{"formula": "Zr0.45Ti0.2Mo0.06Si0.29 glass", "xc": "DFT (r2SCAN)", "remark": "a learned potential made the glass", "density [g/cm³]": 5.73}
{"formula": "Al0.73Sc0.27O1.5 glass", "xc": "r²SCAN+rVV10", "remark": "a learned potential made the glass", "density [g/cm³]": 3.366, "Young's modulus [GPa]": 154.501, "mean coordination of the cations": 4.979, "mean bond length [Å]": 1.913, "formation energy [eV/atom]": -3.375}
{"formula": "Hf0.33Zr0.31Ta0.21Al0.15O2.03 glass", "xc": "DFT (r2SCAN)", "remark": "a learned potential made the glass", "static dielectric constant": 19.514}
{"formula": "In0.83Sn0.17O1.58 glass", "xc": "r²SCAN+rVV10", "remark": "a learned potential made the glass", "harmonic heat capacity (100 K) [J/(g K)]": 0.163, "harmonic heat capacity (150 K) [J/(g K)]": 0.236, "harmonic heat capacity (200 K) [J/(g K)]": 0.292, "harmonic heat capacity (250 K) [J/(g K)]": 0.333, "harmonic heat capacity (300 K) [J/(g K)]": 0.361, "harmonic heat capacity (400 K) [J/(g K)]": 0.397}